Calculated properties

crystal; space group; case; theory; result
LiCuCO₃; No. 14; Zn-for-Li substitution; HSE06; "transition level (1-/1+) above Ev 2.07 eV; transition level (1-/1+) below Ec 1.49 eV; transition level (3-/1-) above Ev 2.62 eV; transition level (3-/1-) below Ec 0.94 eV"
barium metasilicate; No. 19; H in an interstitial position; HSE06; "transition level (1-/1+) above Ev 4.39 eV; transition level (1-/1+) below Ec 2.00 eV"